DFT results

Te substituting for Br (site 2 of 2) in FeZrBr6 [C2/m] (1 in 24) was studied in optB88-vdW+U (remark: doubtful: the run may have ended in a false, metastable or unconverged electronic or spin state), where its maximum spin magnetic moment on a single atom equals 3.662 μ_B.